Computed values

formula	symmetry	functional	result	experimental value
Cr2WMoN4	P3m1	PET-OMat-S (machine-learned potential)	G<sub>Hill</sub> 187.6 GPa; Hill Young's modulus E<sub>H</sub> 462.0 GPa; C<sub>11</sub> 502.5 GPa; C<sub>12</sub> 149.4 GPa; C<sub>13</sub> 150.6 GPa; C<sub>33</sub> 699.9 GPa	-
SnPb<sub>4</sub>Se<sub>5</sub>	I4/mmm	GFN1-xTB (tight binding)	G<sub>Hill</sub> 47.11 GPa; Hill Young's modulus E<sub>H</sub> 121.8 GPa; C<sub>11</sub> 164.2 GPa; C<sub>12</sub> 129.2 GPa; C<sub>13</sub> 1.62 GPa; C<sub>33</sub> 288.5 GPa	-
GaB3P4	P-43m	PET-OMAD-S (machine-learned potential)	G<sub>Hill</sub> 94.85 GPa; Hill Young's modulus E<sub>H</sub> 230.9 GPa; C<sub>11</sub> 234.2 GPa; C<sub>12</sub> 86.99 GPa; C<sub>44</sub> 112.4 GPa; isotropic Poisson ratio (VRH) 0.217	-
MgNaF<sub>3</sub>	Pm-3m	PET-MAD-S 1.6 (machine-learned potential)	G<sub>Hill</sub> 48.57 GPa; Hill Young's modulus E<sub>H</sub> 121.2 GPa; energy difference ΔE with respect to the Pnma phase 52.57 meV per atom; isotropic Poisson ratio (VRH) 0.248; longitudinal wave velocity of the polycrystalline aggregate 7.005 km/s; transverse sound velocity v<sub>t</sub> of the polycrystalline aggregate 4.056 km/s	MgNaF3 (perovskite, Pnma): shear modulus 46.7 GPa (298 K, Voigt-Reuss-Hill average)